Calculated properties

| crystal | symmetry | system | theory | remark | result |
|---|---|---|---|---|---|
| ZrHfO₄ | Pc | F-on-O substitution complexed with an Al-on-Hf substitution (F_O–Al_Hf), polar orthorhombic phase, Hf and Zr in alternate (001) planes, charge -1, spin 1/2, on the O site with 2 Hf and 1 Zr at a mean 2.11 Å, about C1 symmetry, nucleus: Zr with 6 O at 2.05 to 2.25 Å and 1 F at 2.56 Å, with the most spin | DD-PBE0 on HSE06 geometries | - | Voronoi spin population of the atom 0.479 electrons |
| bare alpha-Al₂O₃ (0001) | - | C atom (bonded to 3 H and N; one of 6 alike) of intact adsorbed Al(NMe2)3, coverage 0.73 per nm² | r2SCAN+rVV10 | partly dissociated, with a bond stretched by over 18% | shortest C–H bond length 1.09 Å; longest C–H bond 1.10 Å; C-N bond distance 1.48 Å; vertical distance above the highest heavy atom of the adsorbate-free surface 2.6 Å |
| first intermediate in the aqueous cleavage of the Si-O bond of Si(CH3)(OH)2-OSiH3 (a cluster model of a low-k organosilicate) by HF | - | 4 further explicit waters, etchant at 1 mol/L, associative path; at this point: adduct | ωB97M-V/SMD//B3LYP-D4 | - | Si–O(leaving group) Wiberg bond index 0.53; intrinsic atomic orbital partial charge on the central silicon atom 1.80 e; IAO atomic charge on the departing O atom -1.02 e; new-bond Si–F Wiberg index 0.41 |
| HCl attack on Ge(OH)₃-Cl with Ge–Cl cleavage in water | - | 3 further explicit waters, etchant at 1 mol/L, its parts already together, associative path | ωB97M-V/SMD//B3LYP-D4 | this method missed its lab check | gas-phase electronic energy component of the Gibbs free energy of activation at 25 °C -123.0 kJ/mol; continuum solvation contribution to ΔG‡ at 25 °C 83.6 kJ/mol; ΔZPE term of the free-energy barrier ΔG‡ at 25 °C 12.6 kJ/mol; thermal enthalpy term ΔH‡_therm of the Gibbs energy of activation at 25 °C 0.6 kJ/mol; entropic contribution (−TΔS‡) to the Gibbs free energy of activation at 25 °C 51.4 kJ/mol |
| Al3Hf | I4/mmm | free-standing 0.47 nm thick (112) film, D022 structure, 2 atomic layers | RPBE on rescaled r2SCAN geometries | not checked against measurements | per-atom excess energy E_exc vs. bulk (0 K) 0.561 eV atom⁻¹; energy relative to bulk, normalised to the nominal surface area (T = 0 K) 1.21 J/m² |
| monoclinic ZrO₂ | P2₁/c | Tc-on-Zr substitution (Tc_Zr), net spin 1 μB at charge -2 and 2 μB at charge -3 | r2SCAN meta-GGA | the spin is unsure; a lower electronic state was found; one charge is never the lowest (negative U); one charge would lose its carrier to a band; such values missed their lab check | Franck–Condon relaxation energy in charge state -2 after a vertical transition from charge state -3 1.67 eV |
| a-In-Zn-O (cation ratio In:Zn = 1:3) | - | Zn atom (with a share of the trapped electrons; neighbours O at 1.95 and 1.96 Å; nearest metal In at 2.72 Å; 1.53 Å from the defect) at an O vacancy with one H 3.5 Å away (charge -1; as H on metal; the missing O was bonded to 1 In and 3 Zn; the metals nearest to the vacant site are Zn at 1.5 Å, Zn at 2.0 Å, Zn at 2.1 Å, In at 2.1 Å and In at 3.5 Å) | HSE06 ΔSCF on r2SCAN geometries | not checked against measurements; a learned potential made the glass; it may ionize in a larger cell; metals trap two of the electrons, and in HSE06 such forms are almost never as stable as charge +1; without the cell's charged background, about 0.2 eV higher per unit of positive charge | Zn 2p core-level shift (CLS) from the mean Zn binding energy in the pristine film 0.23 eV |
| bare Cu(111) slab | - | O atom (in CO; bonded to C; one of 2 alike) of the adsorbed product of the step Co(C5H5)(CO)* → Co(C5H5)* + CO* (earlier: CoCp(CO)2 dissociates at its bond to CO), coverage 1.14 per nm² | r2SCAN ΔSCF on r2SCAN+rVV10 geometries | not checked against measurements; may be in another magnetic state; the product may have lower forms | ΔEB(O 1s) + Φ(adsorbate-free surface), relative to gaseous (C5H5)Co(CO)2, O bonded to C -2.81 eV; initial-state part of the O 1s shift (relative to O bonded to C in gaseous CoCp(CO)2, after adding the adsorbate-free surface's work function) 0.61 eV; final-state (screening) part of the O 1s shift (relative to O bonded to C in gaseous CoCp(CO)2, after adding the adsorbate-free surface's work function) -3.42 eV |
| α-cristobalite SiO₂(101) with a surface chlorine density of 4.9 nm⁻² | - | etch step (*O)2SiCl2 + Cl2(g) → (*O)SiCl3 + *OCl (Cl2 breaking the Si-O back bond; once the site has reacted with 1 HCl), 1.63 nm² cell | RPBE//r2SCAN+rVV10 | not checked against measurements | initial-state adsorption energy Ead (negative for binding) 0.22 eV; reaction energy ΔEr (product relative to isolated reactants) 2.00 eV |
| Ti substituting for Sc at the coincidence interface of Al3Sc(111) with N-terminated WC-type TaN(0001) | - | one solute atom per 0.87 nm², matched at 1:4 surface cells, rotated by 0°, TaN strained by -1.6% and -1.6% | r2SCAN meta-GGA | not checked against measurements; an idealized interface, with no sites tried inside the TaN; the conductor would break within itself first; the fracture surfaces are metastable | free surface segregation energy, bulk Al₃Sc substitutional site → Al₃Sc fracture surface (negative when surface-bound) -0.25 eV |
| amorphous In-Ga-Zn oxide (In:Ga:Zn = 3:1:1) | - | O atom (bonded to 2 In and 1 Zn; 3.32 Å from the defect) at an O vacancy with one H 2.2 Å away (charge -1; as H on metal; the missing O was bonded to 2 In and 1 Zn; the metals nearest to the vacant site are In at 1.6 Å, Zn at 1.7 Å, In at 2.4 Å, Ga at 3.3 Å and In at 3.5 Å) | HSE06 on r2SCAN geometries | such values missed their lab check; a learned potential made the glass; it may ionize in a larger cell; metals trap two of the electrons, and in HSE06 such forms are almost never as stable as charge +1 | electric quadrupole coupling constant C_Q of the O-17 nucleus 5.42 MHz |
| intralayer Al interstitial in free-standing monolayer 2H-WS₂ | - | - | r2SCAN+rVV10 | the same atoms are lower as another defect; such values missed their lab check | acceptor ionization energy (-/0) 1.41 eV; (-/0) level's depth below the conduction band minimum 0.56 eV; absolute (0/-1) transition level (vacuum level = 0) -4.54 eV |